1. iPrOH adsorbed on amorphous SiO2 with 4.1 Si-CH3 per nm², coverage 0.69 per nm², intact: r2SCAN+rVV10 (remark: not checked against measurements; one small patch, and a learned potential made the glass) adsorption energy (negative if bound) -0.52 eV
2. MoO2Cl2 on Cl-precovered Mo(110) (8.0 Cl/nm²), 1.12 nm² cell: rev-vdW-DF2 (remark: this method missed its lab check on clean surfaces; the layer rearranges into a higher form than its reference, and a lower one may exist) adsorption energy (negative if bound) -1.52 eV
3. Ti(OMe)4 adsorbed on amorphous Al2O3 with 7.2 OH per nm², coverage 0.90 per nm², intact: RPBE-D3//r2SCAN+rVV10 (remark: not checked against measurements; one small patch, and a learned potential made the glass; counts from the monomer, though the vapour can be largely dimers; the surface is metastable, as it has a lower form) adsorption energy (negative if bound) -1.74 eV
4. CF3COOH adsorbed on Si(100)-(2×1), with one OH and one H on each dimer, and every OH on the same side of the row, coverage 0.85 per nm², intact: HSE06-D3//r2SCAN+rVV10 (remark: not checked against measurements; at best metastable, as a reacted form is lower in r2SCAN+rVV10) adsorption energy (negative if bound) -0.79 eV
5. SiCl2 on Si0.5Ge0.5(100)-(2×1):H, one H on every dimer atom, coverage 0.82 per nm², intact: HSE06-D3//r2SCAN+rVV10 (remark: not checked against measurements; one random arrangement of the alloy; at best metastable, as a reacted form is lower in r2SCAN+rVV10) adsorption energy (negative if bound) -0.84 eV
6. aniline adsorbed on aminated monoclinic HfO2(001), with 3.8 bridging NH2 and 3.8 bridging OH per nm², coverage 0.95 per nm², intact: ωB97M-V//r2SCAN+rVV10 (remark: not checked against measurements; the surface is metastable, as it has a lower form) adsorption energy (negative if bound) -1.11 eV
7. RuO4 on H-precovered Ru(0001) (7.9 H/nm²), 1.02 nm² cell: r2SCAN+rVV10//rev-vdW-DF2 (remark: the same calculation in rev-vdW-DF2 missed its lab check on clean surfaces; an adsorbed state may be short-lived; it may split as it lands) adsorption energy (negative if bound) -5.02 eV
8. NbCl5 on clean Co(0001), coverage 1.19 per nm², intact: vdW-DF2 (remark: the same calculation in r2SCAN+rVV10 missed its lab check) adsorption energy (negative if bound) -1.65 eV
9. HF adsorbed on Si-terminated tetragonal WSi2(112): optB88-vdW//rev-vdW-DF2 (remark: the same calculation in rev-vdW-DF2 missed its lab check) adsorption energy (negative if bound) -0.27 eV
10. SiH2Cl2 on the unpassivated (111) face of bixbyite-phase In2O3, coverage 0.56 per nm², intact: rev-vdW-DF2//r2SCAN+rVV10 (remark: not checked against measurements; at best metastable, as a reacted form is lower in r2SCAN+rVV10) adsorption energy (negative if bound) -0.69 eV
11. Hf(NMe2)4 adsorbed on bare β-Si3N4(0001), coverage 0.67 per nm², intact: rev-vdW-DF2//r2SCAN+rVV10 (remark: not checked against measurements; partly dissociated, with a bond stretched by over 18%; the surface is metastable, as it has a lower form) adsorption energy (negative if bound) -7.84 eV
12. RuCp2 adsorbed on bare wurtzite ZnO(10-10), coverage 0.75 per nm², intact: RPBE-D3//r2SCAN+rVV10 (remark: not checked against measurements) adsorption energy (negative if bound) -1.26 eV
13. SiHCl3 adsorbed on the Si-terminated (112) surface of tetragonal MoSi2: optB88-vdW//rev-vdW-DF2 (remark: the same calculation in rev-vdW-DF2 missed its lab check) adsorption energy (negative if bound) -0.50 eV, formation energy (against HCl(g), SiH4(g) and H2(g)) -3.00 eV
14. CH3CH2CH2CH3 on Co/Si-terminated CoSi(100): RPBE//rev-vdW-DF2 (remark: the same calculation in rev-vdW-DF2 missed its lab check) adsorption energy (negative if bound) 0.19 eV, formation energy (against CH4(g) and H2(g)) 2.57 eV
15. enol acetylacetone adsorbed on clean Cu(111), coverage 1.14 per nm², intact: r2SCAN+rVV10 (remark: this method missed its lab check) adsorption energy (negative if bound) -0.81 eV
16. NF3/NiAl(110) adsorption system with a bare substrate, coverage 1.08 per nm², intact: rev-vdW-DF2 (remark: the same calculation in r2SCAN+rVV10 missed its lab check; at best metastable, as a reacted form is lower in r2SCAN+rVV10) adsorption energy (negative if bound) -0.13 eV
17. SiMe2(NMe2)2 adsorbed on Ir(111), with a quarter layer of O in fcc hollows (2×2), coverage 0.98 per nm², intact: rev-vdW-DF2 (remark: not checked against measurements) adsorption energy (negative if bound) -1.39 eV
18. SiMe2(NMe2)2 adsorbed on bare anatase TiO2(101), coverage 0.86 per nm², intact: HSE06-D3//r2SCAN+rVV10 (remark: not checked against measurements) adsorption energy (negative if bound) -1.68 eV
19. NH2 adsorbed on H-terminated 4H-SiC(0001), with one H on each top Si atom, coverage 1.02 per nm², intact: r2SCAN+rVV10 (remark: not checked against measurements; at best metastable, as a reacted form is lower in r2SCAN+rVV10) adsorption energy (negative if bound) -0.12 eV
20. WF6/m-ZrO2(-111) (clean surface), coverage 0.75 per nm², intact: RPA@PBEsol//r2SCAN+rVV10 (remark: not checked against measurements; at best metastable, as a reacted form is lower in r2SCAN+rVV10) adsorption energy (negative if bound) -2.42 eV
21. adsorbed Mo(CO)6 on β-phase Mo2N(001) with a mixed Mo–N termination: RPBE//rev-vdW-DF2 (remark: the same calculation in rev-vdW-DF2 missed its lab check) adsorption energy (negative if bound) -0.92 eV, formation energy (against Mo(s), CH4(g), H2O(g) and H2(g)) 10.84 eV
22. BCl3 on clean β-Ga2O3(010), coverage 0.73 per nm², intact: rev-vdW-DF2//r2SCAN+rVV10 (remark: not checked against measurements; the surface is metastable, as it has a lower form; at best metastable, as a reacted form is lower in r2SCAN+rVV10) adsorption energy (negative if bound) -2.08 eV